First-principles data

## (101) surface of α-cristobalite SiO2 with 4.9 Q³ silanols/nm², band of the symmetric Si-C stretch of CH3 bonded to Si (mixed with the symmetric Si-O stretch of O bonded to two Si; one mode per cell) at the reacting site before the step O-SiMe3* + AlCl3 → O-AlCl2* + SiMe3Cl (earlier: SiMe3(NMe2) binds at O-H and loses NMe2 as HNMe2), 1.6 nm² surface cell
rev-vdW-DF2 results
mean internuclear distance r of the bonds taking part in the stretch: 1.871 angstrom